First-principles data

Calculations on cubic AlBa2SbO6 (space group Fm-3m) with r²SCAN yield a donor level depth E_C − E_D (hydrogenic model) of 17.32 meV, an effective donor Bohr radius a_D of 25.0 Å and an ε_static (point-charge screening) of 16.5.
Calculations on monoclinic Zn4Cd2Ba3O9 (space group C2/m) with r²SCAN yield a donor level depth E_C − E_D (hydrogenic model) of 4.22 meV, an effective donor Bohr radius a_D of 47.2 Å and an ε_static (point-charge screening) of 37.4.
Calculations on alpha-NaAlO2 (space group R-3m) with r²SCAN yield a donor level depth E_C − E_D (hydrogenic model) of 128.93 meV, an effective donor Bohr radius a_D of 7.3 Å and an ε_static (point-charge screening) of 7.8.
Calculations on perovskite sodium magnesium hydride with r²SCAN yield a donor level depth E_C − E_D (hydrogenic model) of 70.02 meV, an effective donor Bohr radius a_D of 9.4 Å and an ε_static (point-charge screening) of 10.9.